First-principles data

- Nb₄Pt₅ in I4/mmm: PET-OMat-S (machine-learned potential) volume per atom 17 Å³/atom
- HfTiNbN3 in P3m1, (11-20) surface, 9.3 Å film: BLYP N(E) within ~0.2 eV of EF 0.490 states/eV per atom
- CaPS₃, neutral vacancy on the P sublattice (VP) in a sheet, 40-atom simulation cell: r2SCAN+D3(BJ)-ATM (remark: doubtful) ionization energy 4.7 eV
- Y₂GaTe(001) in Cmcm, 6.2 Å thick layer: GGA-PBEsol work function φ 3.1 eV
- Mg₃V₂O₈ in Cmce, Nb at the vanadium position (Nb_{V}), 1 in every 4 substituted: r²SCAN calculated widest band gap in the vicinity of the Fermi level 3.783 eV, calculated energy gap between occupied and unoccupied states 3.783 eV [lab value: undoped Mg3V2O8 (Cmce): optical gap 3.85 eV (fundamental absorption boundary, optical absorption)]
- pyrite-type PdN₂, Lu at the Pd position (LuPd), 1 in every 8 substituted: WC (remark: doubtful: it includes the strain energy of another functional's geometry) ΔE_sub -3.4 eV
- Cu3Au-type TiIr₃(111), 11.1 Å thick layer: r2SCAN+rVV10 surface formation energy 3.1 J m-2
- InGa2Sb3 in Cmc21: MACE-MPA-0 (machine-learned potential) Hill shear modulus 23.74 GPa, E_Hill 60.83 GPa, Poisson's ratio (Hill) 0.281, empirically predicted hardness HV 3.585 GPa, polycrystalline longitudinal elastic wave velocity vl 3.797 km s⁻¹, polycrystalline transverse sound velocity 2.095 km s⁻¹
- Mg4Sc5Ni in P4/mmm: GGA-PBEsol Debye characteristic temperature from elastic data 358.9 K
- V₃B₂(101) in P4/mbm, 9.2 Å thick layer: HSE N(E) within ~0.2 eV of EF 0.374 states/eV per atom
- ScCuSnS₃ in P2₁/m, Cd at the Cu position (CdCu), 1 in every 6 substituted: vdW-DF2 (remark: doubtful: it includes the strain energy of another functional's geometry) ΔE_sub 1.3 eV
- Al₂CS(110) in I-42d, 10.6 Å thick layer: PET-OMat-S+D3(BJ) (machine-learned potential) surface formation energy 1.8 J m-2
- NiSbTe(110) in P2₁3, 8.9 Å thick layer: r2SCAN+rVV10 N(E) within ~0.2 eV of EF 0.430 states/eV per atom
- PbSnSSe(11-20) in R3m, 10.5 Å thick layer: MS1 (remark: doubtful: the cells may differ in a second way, such as a distortion that only some of them made, so their differences needn't come from the stated change) calculated lowest direct bandgap 0.897 eV
- Cu₂MnSbS₄ in I-42m, neutral vacancy on the Mn sublattice (VMn), 32-site supercell, all Δμ = 0 relative to the elemental phases: MACE-MPA-0 (machine-learned potential) ΔEf 1.3 eV
- La₃Ni₃Ge₂, (001)-oriented slab, slab thickness of about 8 Å, indexed in the ordered cell, La atoms nearest the surface replaced with Y: vdW-DF2 work function φ 4.7 eV
- pyrochlore La₂Ir₂O₇, F at the O position (FO) (next to 4 La), 1 in every 28 substituted: HSE N(E) within ~0.4 eV of EF 0.273 states/eV per atom
- Sc5SeS4 in R-3m, Br substituting for Se, 1 in 4: HSE N(E) within ~0.4 eV of EF 0.426 states/eV per atom
- ordered CdS₀.₇₅Se₀.₂₅ in Pmn2₁: HSE volume per atom 26 Å³/atom
- CdPSe₂S in C2/m: PET-OMat-S+D3(BJ) (machine-learned potential) bulk modulus K 26 GPa
- Mg₂AgInTe₄ in I-42m: r²SCAN lattice constant a 6.519 angstrom, length of lattice vector c 12.78 angstrom
- Ga₂BN₂P(100) in Imm2, 9.6 Å thick layer: PBEsol+D3(BJ) conduction band minimum below the vacuum level 3.7 eV
- Ag₅Al(010) in Cmmm, 6.0 Å thick layer: HSE (remark: doubtful) work function φ 4.2 eV
- IrNi₂(001) in I4/mmm, 20.6 Å thick layer: rev-vdW-DF2 (remark: doubtful: it includes the strain energy of another functional's geometry) surface formation energy 2.5 J m-2
- SiSn in P1, Sb substituting for Sn (next to 2 Si and 2 Sn), 1 in 16: r²SCAN lattice constant a 4.273 angstrom, unit-cell edge length b 7.308 angstrom, length of lattice vector c 7.383 angstrom, average distance from the impurity site to the 4 nearest atoms 2.695 angstrom, relative change in volume per atom 0.125 %
- CoPt₂(001) in I4₁/amd, 17.2 Å thick layer: MACE-MPA-0 (machine-learned potential) surface formation energy 2.4 J m-2
- Ca2MoWO8 in P2/c: r²SCAN formation energy from the elements -2.8 eV per atom
- Hf2N2Se in P63/mmc, Si substituting for N, 1 in 16: r²SCAN M_tot per cell 1 μB, largest local magnetic moment (spin contribution) 0.214 μB
- PdGeSe4 in P2/m, sheet, 1 layer: rVV10 conduction band minimum below the vacuum level 5.3 eV
- TiGe₃O₈ in P2/m, neutral vacancy on the Ti sublattice (VTi), 48-atom simulation cell: r²SCAN mean outward relaxation of the nearest neighbours around the defect 0.099 angstrom, maximum change in position of a host atom 0.193 angstrom
- YbCu2Si2 in I4/mmm, (100) surface, 3.9 Å film: HISS work function φ 4.0 eV
- BaPbAlBiO₆ in F-43m: HSE calculated band gap 1.6 eV